Formula, Space group, Functional, Remark, Calculated band-gap energy [eV], experimental value
Co3B, No. 82, HSE06, -, 0.00, "Co3B (Pnma): band gap = 0 eV (a metal, no gap)"
CsCdAsCl6, P312, HSE06, -, 4.49, -
CuIn3Sn, C2/m, HSE06, -, 0.00, -
InSiTe3, No. 162, GW (G0W0 from r²SCAN), -, 1.07, -
Nb2Ni3Se8, No. 55, HSE06, -, 0.64, -
V2CuSn, No. 123, r²SCAN, -, 0.00, -
BaAg2HfF8, No. 10, HSE06, -, 4.34, -
C13H9BrN2O2, No. 4, HSE06, -, 2.82, -
Cs2Mg3S4, Ibam, HSE06, -, 4.53, -
AgGaSnTe4, No. 82, HSE06, -, 1.20, -
Cu11As3, No. 38, r²SCAN, -, 0.00, -
Ba2FeTiO6, No. 225, HSE06, -, 1.61, -
FrNaTe, No. 129, HSE06, -, 2.48, -
Cr2As3, No. 12, HSE06, -, 0.00, -
Y2O3, No. 167, HSE06, -, 6.05, Y2O3 (Ia-3): band gap = 5.6 eV (approximate)
MgNH, No. 175, HSE06, -, 3.51, -
Cu3Ti2Ta2O12, No. 12, HSE06, -, 3.25, -
Sr2UZrO6, No. 14, HSE06, -, 2.78, -
GdIrI6, No. 5, HSE06, -, 2.51, -
Ce(H2PO2)3·H2O, No. 2, HSE06, -, 4.57, -
ThPuBr5, No. 11, HSE06, -, 0.00, -
Rb2AgPuCl6, No. 87, HSE06, -, 3.32, -
Na2LiTlCl6, No. 146, HSE06, -, 3.83, -
AcCmZr2O7, No. 74, HSE06, -, 4.75, -
gallosilicate sodalite Na4Ga3Si3O12Cl, -, HSE06, -, 6.02, -
Rb2TiBr5, Pmmm, HSE06, -, 2.60, -
RbCaNdCl6, No. 163, HSE06, 4f levels left out, 6.59, -
C11H19NO5, P21, HSE06, -, 6.37, -
CuAu-ordered Ga0.5Al0.5As, -, HSE06, -, 1.85, -
KAmHfZrO6, No. 8, HSE06, -, 3.26, -
Ba2LaZn2TaO8, P4/mmm, r²SCAN, -, 0.27, -
C10H12N2O7, P1, r²SCAN+rVV10, -, 3.15, -